Task: estimate the LAK on r2SCAN geometries result for an O atom (bonded to 1 In and 2 Ga; 2.76 Å from the defect) at an O vacancy holding one H (charge +1; as H on metal; the missing O was bonded to 2 Ga and 1 Zn; nearest metals Ga at 1.9 Å, Zn at 2.7 Å, Ga at 3.1 Å, Zn at 3.2 Å and Ga at 3.3 Å) in low-density non-crystalline InGaZnO4 (mass density 5.24 g/cm³) (remark: such values missed their lab check; a learned potential made the glass).
Answer: C_Q (e²qQ/h) of ¹⁷O 4.11 MHz